First-principles data

compound	space group	system	method	result
monoclinic Bi5 Sc6 Te1	C2/m	-	r2SCAN+rVV10	color coordinate L* 73; CIELAB a* 1; b* value -1; CIE 1976 a,b chroma 1
cubic Cu1 Ga1 Ir1 Mn1	F-43m	-	r2SCAN	avg. Bader vol. (Mn) 10.8 Å^3; avg. Bader vol. (Ir) 19.8 Å^3; avg. Bader vol. (Cu) 11.2 Å^3; avg. Bader vol. (Ga) 11.9 Å^3
triclinic Hf3 O12 Sn1 Sr4	P-1	-	r2SCAN	electron band mass 0.48 mₑ
tetragonal Cu3 In1 Pd4	P4/mmm	-	r2SCAN	unscreened free-electron (Drude) plasma energy 5.84 eV; lowest principal unscreened plasma frequency 5.57 eV; localized surface plasmon resonance quality factor −ε1/ε2 at 633 nm 0.46; solar absorptance αs (opaque) 35 %; visible transmittance T_vis at a film thickness of 10 nm 28 %; hyperbolic window width 0.00 eV
triclinic C11H10N2	P-1	-	HSE06	computed Eg (direct) 4.37 eV; computed electronic band gap Eg with SOC included 4.37 eV
tetragonal Cl5 Cs2 F1 Os1	I4mm	189Os Mössbauer spectrum	r2SCAN+rVV10	osmium isomer shift δIS (rel. to Ir-189 source) 0.96 mm/s
CdI2-type VI2	P-3m1	-	r2SCAN+U+rVV10	in-plane (ab) electron effective mass 2.0 mₑ; electron effective mass along the c axis 26 mₑ
hexagonal P1 Pt1 Sc1	P-6m2	-	r2SCAN	avg. Bader vol. (Sc) 10.6 Å^3; avg. Bader vol. (Pt) 22.4 Å^3; avg. Bader vol. (P) 17.9 Å^3